r²SCAN + SOC run on BiCs₄K₂P in P-6m2, no. 187 finished: r²SCAN bandgap including SOC = 0.20 eV
r²SCAN + SOC run on FFrI₂ in P4/mmm, no. 123 finished: r²SCAN bandgap including SOC = 1.25 eV